First-principles data

| formula | symmetry | method | Voigt–Reuss–Hill shear modulus [GPa] | Young's modulus E in the Hill approximation [GPa] | MgHgZn2Se4–MgHgZn2S4 mixing energy (Cm endmembers as reference) [meV/atom] | Poisson's ratio from the Hill-averaged bulk and shear moduli | aggregate compressional wave velocity V_P [km/s] | polycrystalline transverse sound velocity [km/s] |
|---|---|---|---|---|---|---|---|---|
| MgHgZn2SeS3 | Cm | HSE06 hybrid DFT | 23.68 | 63.06 | -6.936 | 0.332 | 4.420 | 2.217 |